{"compound": "monolayer boron phosphide on a polar monolayer of α-In2Se3-type Ga2Se3", "system": "2×2 on √3×√3 cells, rotated by 30°, the polar layer strained to fit, the polar layer's dipole towards boron phosphide, which lies on its fourfold side", "method": "r2SCAN+rVV10", "remark": "not checked against measurements", "valence band offset (boron phosphide's edge minus the polar layer's) [eV]": -0.536, "valence band edge of boron phosphide relative to the vacuum below the polar layer [eV]": -6.710, "conduction band offset (boron phosphide's edge minus the polar layer's) [eV]": -0.831, "conduction band edge of boron phosphide relative to the vacuum below the polar layer [eV]": -5.637}